Na2BeO2 (space group Ibam) was studied in an optimally tuned hybrid, where its calculated bandgap energy equals 7.31 eV.

La₄GeTeS₂Br₂ (space group R3m) (start: r²SCAN) was studied in G0W0@r2SCAN, where its lowest direct QP gap from one-shot GW starting from r2SCAN equals 1.00 eV and its r2SCAN-based G0W0 direct–fundamental gap difference equals 0.16 eV.